DFT results

[GGA-PBEsol] Co (cobalt) in P6₃/mmc, cleavage along a (0001) plane doped with Zr at Co sites, 1 Zr per 4 primitive in-plane unit cells (planar density 4.78 × 10¹⁴ cm⁻²), electrically neutral cell, fracture plane between layers initially 1.98 Å apart: decohesion stress at 2.2 Å opening without atomic relaxation = 6.30 GPa
[r²SCAN] Al (aluminum) in Fm3̄m, cleavage fracture along a (111) sheet of H_i defects, 1 H per 3 primitive in-plane unit cells (planar density 4.84 × 10¹⁴ cm⁻²), electrically neutral cell, fracture plane between layers initially 2.30 Å apart: decohesion stress at 0.25 Å opening without atomic relaxation = 9.04 GPa, decohesion stress at 0.45 Å opening without atomic relaxation = 10.6 GPa, decohesion stress at 0.65 Å opening without atomic relaxation = 9.57 GPa, decohesion stress at 0.9 Å opening without atomic relaxation = 7.64 GPa, decohesion stress at 1.4 Å opening without atomic relaxation = 4.66 GPa, decohesion stress at 2.2 Å opening without atomic relaxation = 2.18 GPa
[r²SCAN] Si (silicon) in Fd3̄m, cleavage along the (211) plane, atoms of one plane partitioned between the two half-crystals (remark: this cut was chosen for its relaxed work, and a flat one may break fewer bonds): decohesion stress at 1.05 Å opening without atomic relaxation = 23.4 GPa, decohesion stress at 1.4 Å opening without atomic relaxation = 17.4 GPa, decohesion stress at 1.9 Å opening without atomic relaxation = 7.66 GPa, decohesion stress at 2.6 Å opening without atomic relaxation = 4.22 GPa, decohesion stress at 3.6 Å opening without atomic relaxation = 1.01 GPa
[r²SCAN] Cu in Fm-3m, cleavage through a sheet of Li on Cu sites in the (111) plane, 4.52 Li per nm² or 1 per 4 primitive cells of the plane, neutral cell, cut between atomic planes 2.06 Å apart: decohesion stress at 2.2 Å opening without atomic relaxation = 4.18 GPa